Computed values

HISS run on rock-salt SnTe (Fm-3m) finished: computed band gap = 0.26 eV [expt.: band gap = 0.18 eV (NaCl type, at L)]
HSE06+D3(BJ) run on NbMoS3Se (Pm) finished: computed band gap = 0.00 eV
HSE12 run on PbLiCsSe2, (001)-oriented slab, about 10 Å thick (on the ordered crystal's own axes), with K for the outermost Cs finished: computed band gap = 2.32 eV
DFT (PBEsol) run on monoclinic TiHf2N3 (100) surface (P2_1/m), 10.8 Å film finished: computed band gap = 0.00 eV
DFT (PBEsol) run on NbRuNiAl (I-4m2), (100) surface, 8.0 Å film finished: computed band gap = 0.00 eV
HISS run on TaRhNiZn (I-4m2), (100) surface, 7.7 Å film finished: computed band gap = 0.00 eV
hybrid DFT (HSE06) run on In3AlO6 (P-6m2), (11-20) surface, 3.4 Å film finished: computed band gap = 3.22 eV
DFT (r2SCAN) run on tetragonal PdPt5 (110) surface (P4/mmm), 5.9 Å film finished: computed band gap = 0.00 eV
hybrid DFT (HSE06) run on hexagonal Cd3S2Se (10-10) surface (P6_3mc), 10.9 Å film finished: computed band gap = 2.17 eV
DFT (r2SCAN) run on orthorhombic RhLaSi2 (001) surface (Cmcm), 6.3 Å film finished: computed band gap = 0.00 eV [expt.: bulk RhLaSi2 (oC16 (CeNiSi2 type), Cmcm): band gap = 0 eV (a metal, no gap)]
HSE12 run on monoclinic SnTeS4 (C2/m), ultrathin sheet, 2 layers finished: computed band gap = 1.54 eV
HSE12 run on tetragonal GaNa3I4 (100) surface (I4/mmm), 6.4 Å film finished: computed band gap = 3.77 eV
DFT (PBEsol) run on hexagonal CdCuGd (10-10) surface (P-62m), 6.4 Å film finished: computed band gap = 0.00 eV
PBEsol+D3(BJ) run on Li3Sb (Immm) finished: computed band gap = 0.75 eV [expt.: Li3Sb (hexagonal, P63/mmc): band gap = 1.0 eV (n-type photocathode)]
EV93 run on monoclinic Cs3BAs2 (110) surface (C2/c), 6.7 Å film finished: computed band gap = 0.50 eV [expt.: bulk Cs3BAs2 (monoclinic): band gap = 1.8 eV (single crystal)]
hybrid DFT (HSE06) run on monoclinic MoZnO4 (C2/c), ultrathin sheet, 1 layer finished: computed band gap = 4.51 eV [expt.: bulk MoZnO4 (wolframite, P2/c): band gap = 3.22 eV]